DFT results

Mg2MnPd3 [P-3m1, No. 164] / r²SCAN (remark: not the ground state) / density of states within about 0.4 eV of the Fermi level: 0.400 states/eV per atom / spin polarisation near the Fermi level: -16.89 % / largest spin moment on one atom: 4.139 μB